When a sheet of Al4Te2SeS is calculated with PBE+D3, the E$_{vac}$ − E$_{CBM}$ is 3.8 eV.

We ran DFT-LDA on a (10$\bar{1}$0)-oriented trigonal Sc$_2$InAl$_3$N$_6$ surface (P31m) (9.8 Å film) and found that its E$_{vac}$ − E$_{CBM}$ is 2.5 eV.

When a (10$\bar{1}$0)-oriented hexagonal Zn$_3$SSe$_2$ surface (P6$_3$mc) (3.4 Å film) is calculated with GGA-PBE, the E$_{vac}$ − E$_{CBM}$ is 3.4 eV.

When a (110)-oriented film of InSb (about 12 Å thick, with P for the outermost Sb) is calculated with HSE06@PBE, the E$_{vac}$ − E$_{CBM}$ is 4.3 eV.

We ran GGA-PBEsol on a (11$\bar{2}$0)-oriented rhombohedral In$_2$GaAlO$_6$ surface (R$\bar{3}$) (5.3 Å film) and found that its E$_{vac}$ − E$_{CBM}$ is 4.8 eV.

We ran PBE+D4 on a (100)-oriented orthorhombic CsSrBr$_3$ surface (Pnma) (4.2 Å film) and found that its E$_{vac}$ − E$_{CBM}$ is 2.4 eV.

We ran GGA-PBE on a sheet of In3Ga3Se4Te2 and found that its E$_{vac}$ − E$_{CBM}$ is 4.1 eV.

We ran GGA-PBEsol on a (010)-oriented monoclinic MgSc$_2$GeO$_6$ surface (P2$_1$/c) (10.6 Å film) and found that its E$_{vac}$ − E$_{CBM}$ is 3.3 eV.

We ran GGA-PBEsol on the (100) surface of TiGeO4 (Cmmm) (9.6 Å film) and found that its E$_{vac}$ − E$_{CBM}$ is 6.4 eV.

When a free-standing 2D crystal of hexagonal InGaS$_2$ (P6$_3$mc) (1 layer) is calculated with HSE06+D3(BJ) (remark: doubtful), the E$_{vac}$ − E$_{CBM}$ is 4.1 eV.

We ran DFT-LDA on a (010)-oriented monoclinic LaCu$_2$InO$_4$ surface (C2/m) (3.6 Å film) and found that its E$_{vac}$ − E$_{CBM}$ is 3.8 eV.

We ran HSE06@PBE on a (001)-oriented tetragonal KNa$_2$SbS$_4$ surface (I$\bar{4}$2m) (3.9 Å film) and found that its E$_{vac}$ − E$_{CBM}$ is 3.5 eV.